First-principles data

According to PET-MAD-S 1.6+D3(BJ) (machine-learned potential), Al2AsP (P-4m2) has an enthalpy of mixing ΔH_mix from the F-43m end members AlP and AlAs of 7.380 meV atom⁻¹.